Pt2AgAu5 (I4/mmm)
functional: PET-OMAD-S (machine-learned potential)
bulk modulus B: 179 GPa

VNi2Al2Ga (I4/mmm)
functional: PET-OMat-S (machine-learned potential)
bulk modulus B: 152 GPa